PBEsol predicts that ordered Rb1.25Li0.75O (P-43m, no. 215) (remark: doubtful: the cell and its end members may not have kept one structure) has a ΔE_mix vs. Fm-3m Li2O and Fm-3m Rb2O of 396.1 meV/atom.